AM05 gives VAu$_{6}$Ni [P4/mmm, tetragonal] an electronic density of states near the Fermi level (within about 0.4 eV) of 1.021 states/eV per atom and a maximum spin magnetic moment on a single atom of 2.380 μ_B. HSE06+D3(BJ) gives C6H2B2Cl2O4 [P-1] (at 1 GPa) a lowest zone-centre optic mode frequency (negative when imaginary) of 62.26 cm^-1.